Nb5Ni2 (I4/mmm), at 8 GPa
functional: r2SCAN+rVV10
DOS within ~0.2 eV of E_F: 0.935 states/eV per atom

PdCr2Te6 (No. 162), uniaxial [11-20] strain of +1%
functional: PBEsol+SOC
DOS within ~0.2 eV of E_F: 0.460 states/eV per atom
highest spin moment of any atom: 2.791 Bohr magnetons
max. abs. orbital moment on a single atom: 0.013 Bohr magnetons

Mn2Ir2Co2GaSi (P-4m2), +1.5% biaxial strain in the (001) plane, other dimensions held
functional: r²SCAN
DOS within ~0.2 eV of E_F: 0.345 states/eV per atom
DOS spin polarization near E_F: 64.57 %
highest spin moment of any atom: 3.521 Bohr magnetons

AlSc2Sb (No. 63)
functional: r2SCAN+SOC
DOS within ~0.2 eV of E_F: 0.493 states/eV per atom

ZrSn2S3Te3 (No. 156), uniaxial [11-20] strain of +1.6%
functional: rev-vdW-DF2
DOS within ~0.2 eV of E_F: 0.332 states/eV per atom
elastic strain energy: 1.030 meV/atom
uniaxial stress (tension positive): 0.883 GPa

CuPd7 (No. 139), at the lattice parameters of Ag7Cu
functional: r²SCAN
DOS within ~0.2 eV of E_F: 1.738 states/eV per atom
shear modulus (VRH average): 24.94 GPa
VRH-averaged elastic modulus E: 67.75 GPa
elastic stiffness constant C11: 99.79 GPa
elastic stiffness constant C12: 65.12 GPa
elastic stiffness constant C13: 71.47 GPa

Au3YSi2 (No. 191)
functional: r²SCAN
DOS within ~0.2 eV of E_F: 0.386 states/eV per atom

Ga2Cu2Sr (No. 129)
functional: BEEF-vdW
DOS within ~0.2 eV of E_F: 0.463 states/eV per atom

Ni2PdRhGe2 (No. 99), uniaxial [100] strain of +0.75%
functional: LDA
DOS within ~0.2 eV of E_F: 0.401 states/eV per atom

SnCoTi (No. 189), at the lattice parameters of ZrCoSn
functional: PBEsol
DOS within ~0.2 eV of E_F: 0.514 states/eV per atom

Sn2Au2Sr (No. 129)
functional: r²SCAN
remark: doubtful
DOS within ~0.2 eV of E_F: 0.416 states/eV per atom

InAu2Mg (No. 225)
functional: revTPSS
DOS within ~0.2 eV of E_F: 0.261 states/eV per atom
⟨v_F⟩: 13.56 10⁵ m/s